Simulation summary

According to r²SCAN ΔSCF on r²SCAN+rVV10 geometries, a surface Hf atom (bonded to 6 O, and to O of the adsorbate; 3.3 Å below the adsorbate-free surface's top heavy atom) beside intact adsorbed Si(OEt)4 on amorphous HfO2 bearing 6.7 OH groups per square nanometer (coverage 0.84 per nm²) (remark: its lab check passed, but had no case like this; one small patch, and a learned potential made the glass; its calibration, in a metal, may not carry over; a bond of the surface opens; less sure for a transition metal in a compound) has a core-level Hf 4f7/2 binding energy (from the vacuum level of the adsorbate-free surface, calibrated to one measured line) of 20.99 eV.